First-principles data

Within PBEsol, a single Ru adatom on Rh(111) under 1.5% of biaxial compression is found to have a distance to the nearest Rh atom (at its lowest site) of 2.39 Å, a height above the clean surface's outermost atom (at its lowest site) of 1.83 Å, a Bader charge (at its lowest site) of 0.20 e, a magnitude of its Hirshfeld spin moment (at its lowest site) of 1.55 μB and an energy in the hcp hollow less that in the fcc hollow of -0.045 eV.
a single W adatom on 1 ML pseudomorphic Rh/Ru(0001) was studied in r2SCAN+rVV10 (remark: the added element's arrangement is assumed), where its distance to the nearest Rh atom (at the easiest hop's saddle) equals 2.23 Å, its height above the clean surface's outermost atom (at the easiest hop's saddle) equals 1.65 Å, its Bader charge (at the easiest hop's saddle) equals 0.72 e and its magnitude of its Hirshfeld spin moment (at the easiest hop's saddle) equals 0.00 μB.
Within PBEsol, an isolated Mo adatom on 2 ML of pseudomorphic Rh on Ir(111) (remark: the added element's arrangement is assumed) is found to have a distance to the nearest Rh atom (at its lowest site) of 2.28 Å, a height above the clean surface's outermost atom (at its lowest site) of 1.59 Å, a Bader charge (at its lowest site) of 0.71 e, a magnitude of its Hirshfeld spin moment (at its lowest site) of 0.00 μB and an energy in the hcp hollow less that in the fcc hollow of -0.200 eV.